First-principles data

We ran r²SCAN+rVV10//rev-vdW-DF2 on the reaction Ru(acac)3* + H* → Ru(acac)2* + Hacac* on Al/Ru-terminated RuAl(110) (Hacac: acetylacetone (enol), acac: acetylacetonate) (remark: the same calculation in rev-vdW-DF2 missed its lab check; the energy of spin polarization is rev-vdW-DF2's; the path may rise further; the barrier may be far too high, as the path may not begin at the reactant's lowest pose; only an estimate, as no saddle converged; the slab's lower magnetic state isn't used) and found that its activation barrier from the separately adsorbed reactants is 2.29 eV.
We ran rev-vdW-DF2 on the reaction Rh(cod)(Cp)* → Rh(cod)* + (Cp)* on Rh(211) precovered with 7.3 CO per nm² (1.78 nm² cell, cod: 1,5-cyclooctadiene) (remark: this method missed its lab check on clean surfaces' barriers) and found that its energy of the transition state relative to the gas-phase reactant is -1.83 eV and its energy of the transition state less that on the clean surface, both relative to the gas is 1.09 eV.
We ran HSE06-D3(BJ)//r²SCAN+rVV10 on the reaction Sn(SCH3)* + 3 F* → Sn vacancy + SnF3(SCH3)(g) at a top Sn atom (originally bonded to 5 O and 1 F) on fluorinated rutile SnO2(110), with 9.3 F per nm² (1.29 nm² cell) (remark: not checked against measurements; a structure isn't fully relaxed; its electronic state is in doubt; sensitive to the slab's thickness) and found that its desorption energy of the etch product is 5.52 eV.
When the second intermediate in the aqueous cleavage of the Ge-O bond of GeF3-OSi(OH)3 (a cluster model of a silicate of Ge) by H2O2 (keeping its O-O bond) (3 further explicit waters, etchant at 1 mol/L, associative path; at this point: adduct) is calculated with B3LYP-D4/C-PCM, the Ge-O distance (bond to the leaving group) is 1.804 Å.
When N at a vacancy of Al near Al on Hf's site in HfAl (Cmcm) is calculated with r²SCAN + defect scattering theory (remark: not checked against measurements; another form has nearly the same energy), the residual resistivity in the dilute limit (averaged over directions) is 55.6 μΩ cm per at.%, the residual resistivity in the dilute limit (along a) is 22.8 μΩ cm per at.%, the residual resistivity in the dilute limit (along b) is 78.3 μΩ cm per at.% and the residual resistivity in the dilute limit (along c) is 65.6 μΩ cm per at.%.
When Ni(tmeda)Cl<sub>2</sub>* + Al(CH<sub>3</sub>)<sub>2</sub>* → Ni(tmeda)Cl* + Al(CH<sub>3</sub>)<sub>2</sub>Cl* on Al-terminated Ni<sub>2</sub>Al<sub>3</sub>(10-11) (tmeda: tetramethylethylenediamine) is calculated with harmonic transition-state theory on optB88-vdW//rev-vdW-DF2 (remark: the same calculation in rev-vdW-DF2 missed its lab check on barriers; a lower path, on which other bonds change too, may exist; a much lower path may exist), the log10 of the forward rate constant in s⁻¹ (200 °C, per site at unit coverages) is -1.1, the log10 of the forward rate constant in s⁻¹ (300 °C, per site at unit coverages) is 1.4, the log10 of the forward rate constant in s⁻¹ (400 °C, per site at unit coverages) is 3.1 and the log10 of the backward rate constant in s⁻¹ (300 °C, per site at unit coverages) is -3.4.
We ran r²SCAN on HSE06 geometries on the Ga<sub>Hf</sub>–Ta<sub>Hf</sub> center in ordered Hf<sub>0.5</sub>Zr<sub>0.5</sub>O<sub>2</sub> (Pc, no. 7) (polar orthorhombic phase, Hf and Zr in alternate (001) planes, charge -1, spin 1/2, about C1 symmetry, nucleus: Zr with 7 O at 2.08 to 2.29 Å, 3.39 Å from the atom with the most spin) (remark: hardly checked against measurements for such a metal; the isotropic part is numerically unsure by about 3 MHz; the isotropic part lacks core polarization; in a test radical the isotropic part was over 25% off the all-electron value) and found that its isotropic ⁹¹Zr hyperfine coupling a is -3.54 MHz.
When a Si dangling bond (backed by two Si and one Ge) with B in place of the Si near the interface of HfO2/SiO2 on Si0.75Ge0.25(001) strained to Si (0.5 Å into the Si0.75Ge0.25 from interface 1, the upper (001) face of Si0.75Ge0.25 against SiO2) is calculated with hybrid DFT (HSE06) (remark: one site in one model), the net spin moment (charge state 0) is 0.00 μB, the length of the B atom's shortest bond, to Si (charge state 0) is 2.047 Å and the intrinsic atomic orbital (IAO) charge of the B atom (charge state 0) is -0.41 e.
When the reaction SiHCl3* → SiHCl2* + Cl* on Si-terminated CoSi2(111) precovered with 6.3 CH2CHCH2 per nm² (1.12 nm² cell) is calculated with harmonic transition-state theory on RPBE//rev-vdW-DF2 (remark: the surface itself rearranges; the search may have missed a lower arrangement of the layer; the barrier may be too low, as DFT didn't follow the whole path; the reactant is unbound in this method, so this means little), the log10 of the forward rate constant in s⁻¹ (200 °C) is -35.2, the log10 of the forward rate constant in s⁻¹ (300 °C) is -26.9 and the log10 of the forward rate constant in s⁻¹ (400 °C) is -21.1.
When the point defect Sc<sub>Si</sub> in sinoite (Si<sub>2</sub>N<sub>2</sub>O) (charge +1, spin 1, about C1 symmetry, nucleus: N with 2 Si at 1.73 Å and 1 Sc at 2.08 Å, 3.0 Å from the atom with the most spin) is calculated with DD-PBE0 on HSE06 geometries, the isotropic ¹⁴N hyperfine coupling a is 11.7 MHz, the axial ¹⁴N hyperfine coupling b (A∥ = a + 2b) is 18.4 MHz, the quadrupole coupling eQVzz/h of ¹⁴N is 5.68 MHz and the net spin on the atom (in its Voronoi cell) is 0.799 electrons.
When a surface Hf atom (bonded to 6 O, and to C of the adsorbate; 1.1 Å below the adsorbate-free surface's top heavy atom) beside reacted AlMe2(OiPr) (split into C4H10AlO (on Hf and O) and CH3 (on Hf)) on bare monoclinic HfO2(001) (coverage 0.95 per nm²) is calculated with r²SCAN on r²SCAN+rVV10 geometries (remark: the surface is metastable, as it has a lower form; other products may be lower), the Bader charge of Hf (ground state) is 2.60 e and the Bader charge of Hf (with the core hole, counting its charge) is 2.70 e.
When the elementary step SiH<sub>3</sub>Cl* → SiH<sub>2</sub>Cl* + H* on RuSi(110) (CsCl structure, Ru/Si termination) precovered with 13.4 O nm⁻² (0.97 nm² cell) is calculated with harmonic transition-state theory on rev-vdW-DF2 (remark: this method missed its lab check on clean surfaces' barriers; the layer has a lower arrangement that the search missed; the surface itself rearranges; counts from the reactant's rearranged layer; may include a further rebuilding of the surface; may be too fast, as any rise to the separated fragments isn't counted), the log10 of the reaction probability per collision from the gas (300 °C, if the layer doesn't block it) is -15.2.
We ran optB88-vdW//rev-vdW-DF2 on SiH<sub>2</sub>I on I-precovered (5.7 nm⁻²) Ni-terminated δ-Ni<sub>2</sub>Si(100), b<a<c (1.05 nm² cell) (remark: the same calculation in rev-vdW-DF2 missed its lab check on clean surfaces; an adsorbed state may be short-lived; a pose with a barely broken bond is lower) and found that its change in adsorption energy from the clean surface (positive if weaker) is 1.42 eV.
When the point defect Os<sub>Al</sub> in alpha-Al<sub>2</sub>O<sub>3</sub> (R-3c, no. 167) (charge +2, spin 3/2, about C3 symmetry, nucleus: Al with 6 O at 1.84 to 1.96 Å, 3.33 Å from the atom with the most spin, mean of 3 alike) is calculated with PBEsol on HSE06 geometries, the quadrupole coupling eQVzz/h of ²⁷Al is -1.96 MHz and the net spin on the atom (in its Voronoi cell) is 0.007 electrons.
When the reaction Si-C + H2 → Si-H + H-C of one molecule with one Si-C bond in amorphous hydrogenated silicon carbonitride (a-SiCN:H) containing 21 at.% hydrogen (Si<sub>46</sub>N<sub>32</sub>C<sub>26</sub>H<sub>28</sub> model) (at one 1.9 Å bond picked for a low product, with the attacked Si bonded to 2 N and 2 C, and the leaving C to 3 Si at angles of 110° and 117° to the bond) is calculated with transition-state theory on r²SCAN+rVV10 (remark: not checked against measurements; the glass is a bond-switching model; other bonds change too; this glass's gap and easiest reactions may be those of defects; may be several orders of magnitude too high; no tunnelling or back reaction), the log10 of the rate constant in s⁻¹ (once the molecule is beside the bond, 25 °C) is -14.5 and the log10 of the rate per bond in s⁻¹ (in equilibrium with the gas at 1 bar, 25 °C) is -36.0.
When the fcc Cu Σ13 (431)[-111] symmetric tilt grain boundary containing Zr (one solute atom per 0.98 nm²) is calculated with DFT (PBEsol) (remark: only its sign in r2SCAN was checked against measurements), the Rice-Wang change in the work of separation per solute atom (negative if embrittling) (solute at its most stable site on either fracture surface) is 0.89 eV.